Computed values

| Compound | Space group | Method | Volume [Å³ per atom] |
|---|---|---|---|
| rhombohedral Rh4BiP3S4 | R3, rhombohedral | MACE-MPA-0+D3(BJ) (machine-learned potential) | 16.3 |
| orthorhombic Er4Co4BC3 | Fmmm, orthorhombic | PBEsol | 14.6 |